Calculated properties

| compound | symmetry | theory | film extinction coefficient at 633 nm | Re(ñ) of the film at 633 nm |
|---|---|---|---|---|
| AuBiO$_2$ | #15 | r²SCAN with the gap of HSE06, with independent particles | 0.00 | 2.34 |
| TiMgN$_2$ | #166 | r²SCAN with the gap of HSE06, with independent particles | 0.00 | 3.25 |
| TiGeO$_4$ | #113 | r²SCAN with the gap of HSE06, with independent particles | 0.00 | 2.26 |
| Sc$_2$GeTe$_4$ | #166 | r²SCAN+rVV10 with the gap of HSE06, with independent particles | 0.72 | 4.70 |